crystal & space group & case & functional & remark & result \\
\hline
WNbS3Te & Pm & neutral Te-on-W antisite, 36-atom cell & r2SCAN+SOC & - & density of states within about 0.4 eV of the Fermi level 0.382 states/eV per atom \\
NiRh5 & - & (110)-cut slab, about 8 Å thick ({100} on the underlying cubic axes), with Pt for the outermost Ni & r2SCAN & - & density of states within about 0.2 eV of the Fermi level 1.901 states/eV per atom \\
coesite (SiO2) & C2/c & Yb substituting for Si (site 1 of 2), 1 in 8 & r2SCAN & - & net spin moment of the cell 2 μB; largest spin moment on one atom 1.071 μB \\
Pt5Rh2 & C2/m & (001) slab, 12.2 Å film & PET-MAD-S 1.6 (machine-learned potential) & - & surface energy 2.18 J/m² \\
Ni2LaAsN & Cmcm & - & MACE-MPA-0 (machine-learned potential) & - & energy of formation -0.78 eV per atom \\
Ru2Si & C2/m & - & r2SCAN & - & density of states within about 0.2 eV of the Fermi level 0.625 states/eV per atom \\
ordered W0.25Mo0.75STe & P-6m2 & Br incorporated on the S sublattice (next to 3 Mo), 1 in 16 & HSE06 & - & theoretical gap between filled and empty levels 0.000 eV; net spin moment of the cell 1 μB; largest spin moment on one atom 0.484 μB \\
Cu2BeI4 & I-42m & - & LDA & - & hole mass (harmonic mean over directions) 0.713 m_e \\
Zn5Hg2S6Te & R3m & Bi incorporated on the S sublattice (site 2 of 6), 1 in 18 & r2SCAN & - & lattice constant a 3.966 Å; lattice constant c 70.26 Å; mean distance from the doped site to its 4 nearest neighbours 2.810 Å; change in volume per atom 1.206 % \\
Cd6MgSeTe6 & R3m & Cl incorporated on the Se sublattice, 1 in 4 & r2SCAN & - & lattice constant a 4.613 Å; lattice constant c 78.39 Å; mean distance from the doped site to its 4 nearest neighbours 3.046 Å; change in volume per atom 1.430 % \\
cubic Y2O3 & Ia-3 & P substituting for O, 1 in 24 & PBEsol & - & net spin moment of the cell 1 μB; largest spin moment on one atom 0.302 μB \\
NiCaSi2 & P63/mmc & (11-20) slab, 5.8 Å film & r2SCAN & - & surface energy 1.20 J/m² \\
AuNi3O & Pm-3m & Ga incorporated on the Au sublattice, 1 in 7 & r2SCAN & - & lattice constant a 3.823 Å; mean distance from the doped site to its 12 nearest neighbours 2.636 Å; change in volume per atom -0.696 % \\
Ga4IrCa & Pmma & Hg incorporated on the Ga sublattice (next to 2 Ca, 8 Ga and 2 Ir), 1 in 16 & r2SCAN & - & substitution energy 0.59 eV \\
Hf2CoNi6 & C2/m & - & r2SCAN & - & volume 12.5 Å³ per atom \\
K3OBr & P4/mbm & (100) slab, 14.5 Å film & HSE06 & - & theoretical smallest direct gap 1.524 eV \\
Cs3GeF7 & P4/mbm & neutral Cs interstitial, 44-atom cell, from the pure elements & optPBE-vdW & doubtful: it includes the strain energy of another functional's geometry & defect formation energy 2.32 eV \\
Pt3Mg & I4/mmm & neutral Pt-on-Mg antisite, 32-atom cell & PBEsol & - & density of states within about 0.4 eV of the Fermi level 0.775 states/eV per atom \\
NiMgSi & P4/nmm & (100) slab, 7.7 Å film & LDA & - & work function 4.54 eV \\
Pb2RuSrO6 & P21/c & (001) slab, 12.4 Å film & r2SCAN & - & density of states within about 0.2 eV of the Fermi level 0.233 states/eV per atom; spin polarisation near the Fermi level 72.17 %; largest spin moment on one atom 1.752 μB \\
Ga5AlP3Sb3 & Pmm2 & neutral P vacancy (site 2 of 3), 24-atom cell & HSE06 & doubtful & net spin moment of the cell 0.000 μB; largest spin moment on one atom 0.000 μB \\
TiTa3Mo4 & P4/mmm & Nb substituting for Ta (site 2 of 3), 1 in 12 & r2SCAN+SOC & - & density of states within about 0.4 eV of the Fermi level 0.983 states/eV per atom \\
Cu2Si & P-62m & neutral Cu-on-Si antisite (site 1 of 2), 27-atom cell, Cu-rich & HSE06 & doubtful: it includes the strain energy of another functional's geometry & defect formation energy -0.50 eV \\
Ir6MoTa5 & Amm2 & far pair & vdW-DF-cx & - & density of states within about 0.4 eV of the Fermi level 0.739 states/eV per atom \\